DFT results

Within r²SCAN ΔSCF on r²SCAN+rVV10 geometries, a surface O atom (bonded to H and Si, and to Ga of the adsorbate; 3.3 Å below the adsorbate-free surface's top heavy atom) beside intact adsorbed GaCl3 on low-cristobalite SiO₂ (101) facet carrying trimethylsilyloxy groups at 2.4/nm² and OH at 2.4/nm² (adsorption density 0.61 nm⁻²) (remark: its lab check passed, but had no case like this; one of several forms of this termination) is found to have a core-level O 1s binding energy (from the vacuum level of the adsorbate-free surface, calibrated to one measured line) of 539.26 eV, a core-level O 1s binding-energy shift (relative to the substrate's own line) of 2.00 eV, an initial-state part of the O 1s shift (relative to the substrate's own line) of 1.98 eV and a final-state (screening) part of the O 1s shift (relative to the substrate's own line) of 0.02 eV.